First-principles data

According to ωB97X-D3(BJ), PtHF$_{5}$ + H$_{2}$ → PtH$_{2}$F$_{4}$ + HF (gas-phase protonolysis) has a length of the newly formed Pt–H bond in the first product of 2.15 Å, a Mayer's bond order for the new platinum-hydrogen bond in the first-listed product of 0.00, a first product's Hirshfeld charge on platinum of 0.69 e, an interatomic distance R(H-F) of the newly created bond in the second product of 0.93 Å and a MBO of the newly formed H–F bond in product 2 of 0.97.